DFT results

At the r2SCAN meta-GGA level, the WAcN₃ (211) surface (P4mm) shows a surface energy of 1.48 J m-2.
According to r2SCAN meta-GGA, the Al₇In₅N₇ (0001) surface (P3m1) (remark: on the second side of (0001), next to In) has a DFT-r2SCAN reaction barrier for H₂ dissociation starting from the free molecule and clean surface of 1.44 eV, a r2SCAN transition-state energy for H₂ dissociation of 1.44 eV and a r²SCAN co-adsorption energy of adjacent H₂ fragments of 1.14 eV.
At the r2SCAN meta-GGA level, GaBeLiAs₂ (P4̄m2) shows a net magnetic moment μ of 0.00 Bohr magnetons per atom.
At the DFT (PBEsol) level, LiZn4AlSi6S6 (Cmc21) shows a mass per unit volume of 3.09 g/cm^3 and an energy relative to competing phases of 44 meV per atom.
At the r2SCAN+rVV10 level, Sn₂CdHgLi₄S₈ (P4̄2m) shows a K0 of 43 GPa.
According to r2SCAN meta-GGA, GdTiTaO6 (P21/c) has a K0 of 168 GPa.
At the r2SCAN+rVV10 level, Ge₃F₈ (P2₁/c) shows a net magnetic moment μ of 0.00 Bohr magnetons per atom.
According to r2SCAN+rVV10, a neutral vacancy on the S sublattice in FeS₂C₂N₂ (C2/m) (S-rich) has a defect formation enthalpy ΔHf of 1.53 eV.
According to r2SCAN meta-GGA, scheelite-type HfSiO₄ (I4₁/a) has a hole self-trapping energy of 0.48 eV and an ε_STH − ε_VBM of 1.55 eV.
According to r2SCAN meta-GGA, NaCoTiO4 (Pmmn) has a net magnetic moment μ of 0.00 Bohr magnetons per atom.
According to r2SCAN meta-GGA, TaZr₂LiC₂O₂ (R3̄m) has a shear modulus μ of 99 GPa and a Young's modulus (Y) of 247 GPa.
At the r2SCAN meta-GGA level, Gd2S3-type Sc₂O₃ shows a net magnetic moment μ of 0.00 Bohr magnetons per atom.
At the r2SCAN meta-GGA level, RbLa2InO5 (Pnma) shows an enthalpy of formation of -2.80 eV per atom.
At the HSE06+MBD-FI (on r2SCAN+D4's structures) level, Cu₂BiSbS₄ (Pmn2₁) (scheme: MBD-FI, parts: layers) shows an exfoliation energy E_exf from HSE06 with the MBD-FI dispersion correction of 54.8 meV/Å².
According to HSE06 hybrid DFT, Ti8Ge15RuO48 (P1) has a theoretical E_gap with SO coupling of 2.50 eV and an energy relative to competing phases of 53 meV per atom.
According to r2SCAN meta-GGA, AlPtLu (Pnma) has a K0 of 130 GPa.
At the HSE06 with spin-orbit coupling where it matters, averaged at 300 K, over all directions level, Mg6ZnAlSbTe7 (Pm) (carriers: holes) shows a direction-averaged hole mass from HSE06 of 0.53 m₀.
At the r2SCAN+rVV10 level, Mo₃W₁₃S₃₁ (R3m) shows an enthalpy of formation of -0.88 eV per atom.
According to DFT (PBEsol), the (131) surface of La2AcS4 (Cmcm) has a surface energy of 0.68 J m-2.
At the r2SCAN+rVV10 level, the IrEu₃C₄ (311) surface (C2/m) shows a work function of 2.72 eV.
At the r2SCAN meta-GGA level, the Ca₂BaH₅F (0001) surface (P6̄2m) shows a surface energy of 0.52 J m-2.
According to DFT (PBEsol), AlInO₃ (C2/m) has a cell volume per atom of 11.8 Å³ per atom.
According to r2SCAN+rVV10, K₂S₂ (Cmce) has a net magnetic moment μ of 0.00 Bohr magnetons per atom.
At the r2SCAN+rVV10 level, CdHg₃Se₄ (Pmn2₁) shows a cell volume per atom of 28.9 Å³ per atom.